{"formula": "Sn2NpK3Te6", "sg": "C2/m, #12", "xc": "r²SCAN+rVV10", "magnetic moment [Bohr magnetons per atom]": 0.00}
{"formula": "Yb2HgO4", "sg": "C2/m", "xc": "r²SCAN", "magnetic moment [Bohr magnetons per atom]": 0.00}
{"formula": "Sr4NiRuO8", "sg": "Cmmm", "xc": "r²SCAN+U", "magnetic moment [Bohr magnetons per atom]": 0.29}
{"formula": "GdSnGe", "sg": "Cmcm", "xc": "r²SCAN", "magnetic moment [Bohr magnetons per atom]": 0.00}
{"formula": "Cu2YbCa2O4Cl2", "sg": "I4/mmm, #139", "xc": "r²SCAN+U", "magnetic moment [Bohr magnetons per atom]": 0.00}
{"formula": "PuCu3Se3", "sg": "R-3, #148", "xc": "r²SCAN", "magnetic moment [Bohr magnetons per atom]": 0.00}
{"formula": "Bi2ZnCrO6", "sg": "P1", "xc": "r²SCAN+U", "magnetic moment [Bohr magnetons per atom]": 0.20}
{"formula": "TiRb3Cl4F2", "sg": "I4/mmm, #139", "xc": "r²SCAN+U+rVV10", "magnetic moment [Bohr magnetons per atom]": 0.00}